Calculated properties

- A15 Nb3Te: HSE06 theoretical bandgap 0.00 eV [lab value: band gap = 0 eV (A15, a metal, no gap)]
- Sc5Bi4Te in I4/m, #87: MACE-MPA-0 (machine-learned potential) second-order elastic constant C44 27.62 GPa, Poisson's ratio (Hill) 0.245, speed of sound (longitudinal, polycrystalline) 3.857 km s⁻¹, polycrystalline transverse sound velocity 2.243 km s⁻¹, θ_D from elastic constants 246.9 K
- AlB5P4As2 in P3m1, neutral As vacancy (3-fold site), 36-atom cell, from the pure elements: SCAN (remark: doubtful: it includes the strain energy of another functional's geometry) ΔE_f 2.83 eV
- Y3GaSi3 in Imm2, neutral Ga-on-Si antisite (3-fold site), 35-atom cell, from the pure elements: PET-OMAD-S (machine-learned potential) ΔE_f 0.14 eV
- calcium metasilicate-walstromite, Sb dopant on a Si site (site 1 of 3), sublattice concentration 1/6: PBEsol substitution energy 6.60 eV
- Y2Cu3InGa4 in P-4m2, neutral Cu interstitial, 30-atom cell: r2SCAN maximum host-atom displacement Δr_max 0.723 Å
- Pb3Bi2S6 in P-1, #2, neutral S vacancy (site 1 of 7), 44 atoms per supercell, pure elements as reference: r2SCAN ΔE_f 2.36 eV
- Au7In6Sb2 in P-3m1, #164, neutral Au vacancy (site 2 of 4), 45 atoms per supercell, pure elements as reference: MACE-MPA-0 (machine-learned potential) ΔE_f 0.30 eV